First-principles data

With LDA, we obtain for La2FeGe4 (space group Amm2) an electronic density of states near the Fermi level (within about 0.4 eV) of 0.653 states/eV per atom, a spin polarization near the Fermi level of -22.89 % and a largest atomic spin magnetic moment of 1.548 μB. Calculations on the Fe₄Pt₄Ni(100) surface (space group No. 139) (16.1 Å thick) with PBEsol yield a surface energy σ of 2.5 J/m^2.